We ran HSE06 hybrid DFT on P on O's site in MgO in Fm-3m (net spin 0 μB at charge +3 and 1 μB at charge +2) (remark: it has rearranged away from the named sites; a lower electronic state was found; one charge is never the lowest (negative U); one vibration describes it poorly; such values missed their lab check) and found that its Huang Rhys factor (charge +3, from the geometry of charge +2) is 66, its effective phonon energy (charge +3, along the +3/+2 configuration coordinate) is 41 meV, its Huang Rhys factor (charge +2, from the geometry of charge +3) is 85 and its effective phonon energy (charge +2, along the +3/+2 configuration coordinate) is 31 meV.
We ran PBEsol (partly with r²SCAN force constants) + T-matrix and Boltzmann transport on Zn-site Ta in GaInO$_{4}$Zn in R3m (ordered model, charge +3, no free-carrier scattering, 1e20 defects/cm³) (remark: the same calculation in r2SCAN missed its lab check on dopants that give free carriers; the real, disordered material conducts heat much less well) and found that its mean phonon-defect scattering rate from the mass change alone (0.5 THz) is 0.019 ns⁻¹, its mean phonon-defect scattering rate from the mass change alone (1 THz) is 0.40 ns⁻¹, its mean phonon-defect scattering rate from the mass change alone (1.5 THz) is 3.6 ns⁻¹, its mean phonon-defect scattering rate from the mass change alone (2 THz) is 54 ns⁻¹, its mean phonon-defect scattering rate from the mass change alone (3 THz) is 54 ns⁻¹ and its mean phonon-defect scattering rate from the mass change alone (4 THz) is 35 ns⁻¹.
We ran ωB97X-D3(BJ) on gaseous MoO2Cl(NEt2) (name: chloro(diethylamido)dioxomolybdenum) and found that its Hirshfeld charge on the Mo atom is 0.87 e, its Hirshfeld charge on each O atom is -0.36 e, its Hirshfeld charge on the Cl atom is -0.22 e and its Hirshfeld charge on the diethylamido ligand is 0.07 e.
When gaseous MoCl5(OH) (name: pentachloro(hydroxo)molybdenum) is calculated with ωB97M-V without VV10//ωB97X-D3(BJ), the dipole moment is 1.68 D.
When an O atom (bonded to 1 In and 2 Zn; 3.06 Å from the defect) at an O vacancy holding one H (charge +1; as H on metal; the missing O was bonded to 2 In and 1 Zn; nearest metals In at 2.0 Å, Zn at 2.1 Å, In at 2.2 Å, In at 3.1 Å and Zn at 3.7 Å) in amorphous indium zinc oxide with an atomic In:Zn ratio of 1:1 is calculated with LAK on r²SCAN geometries (remark: such values missed their lab check; a learned potential made the glass), the quadrupole coupling C_Q of ¹⁷O is 4.22 MHz.
When SiOC(CH$_{3}$)(CHC(CH$_{3}$)(O)) adsorbed on the Ir (211) facet is calculated with optB88-vdW//rev-vdW-DF2 (remark: the same calculation in rev-vdW-DF2 missed its lab check), the formation energy (against CH4(g), H2O(g), SiH4(g) and H2(g)) is 0.64 eV.
We ran r²SCAN-D4//ωB97X-D3(BJ) on gaseous PbH⁻ (triplet, anion of: lead monohydride) (remark: the singlet is spin-contaminated, so the true gap is probably about twice this) and found that its electronic energy of the singlet relative to the triplet is 0.21 eV.
We ran transition-state theory on r²SCAN+rVV10 on the reaction Ru(tmm)(CO)3 → Ru(tmm)(CO)2* + CO* (Ru(tmm)(CO)3 = tricarbonyl(trimethylenemethane)ruthenium) at a full inhibitor layer of acetic acid (bound by AcOH → C2H3O2* + ½ H2; 7.4 per nm²) on bare W(110) surface (1.48 nm² cell, gas at 10 Pa) (remark: not checked against measurements; from a constrained structure, not a true saddle; with estimated vibrations) and found that its log10 of the prefactor of the reaction from the adsorbed state in s⁻¹ (250 °C) is 10.4 and its log10 of the rate constant of the reaction from the adsorbed state in s⁻¹ (250 °C) is -54.7.
We ran HSE06 hybrid DFT on Si on Hf's site in monoclinic HfO2 in P21/c (charge -1, spin 1/2, about C1 symmetry, nucleus: O with 1 Si at 1.67 Å and 2 Hf at 2.11 to 2.19 Å, 1.67 Å from the atom with the most spin) and found that its net p spin on the atom (in its PAW sphere) is 0.036 electrons.
We ran HSE06 ΔSCF on r²SCAN+rVV10 geometries on a C atom (in C5H9N2, which has no bond to the surface; bonded to H and 2 N) of reacted 1,3-dimethylimidazol-2-ylidene (turned into C5H9N2 (with H from the slab, with no bond to the surface)) on 4H-SiC(0001) surface whose top silicon atoms each carry one chemisorbed OH (coverage 1.02 per nm²) (remark: not checked against measurements; an idealized termination; other products may be lower) and found that its core-level C 1s binding-energy shift (relative to C bonded to 2 N in gaseous IMe) is 2.54 eV.
When Si-site B in β-N$_{4}$Si$_{3}$ (charge -1, no free-carrier scattering, 1e20 defects/cm³) is calculated with HSE06 (partly with r²SCAN force constants) + T-matrix and Boltzmann transport (remark: the same calculation in r2SCAN missed its lab check on dopants that give free carriers; the defect's scattering is probably a little low; this method makes the pure crystal's conductivity far too high), the lattice thermal conductivity at 300 K (perpendicular to c) is 122 W/(m K) and the lattice thermal conductivity at 300 K (along c) is 263 W/(m K).
We ran B2GP-PLYP-D3(BJ)//ωB97X-D3(BJ) on the splitting of a free GaCl$_{2}$(NH$_{2}$) molecule into neutral GaCl(NH$_{2}$) and Cl fragments (remark: not checked against measurements) and found that its bond dissociation energy at 0 K is 4.32 eV.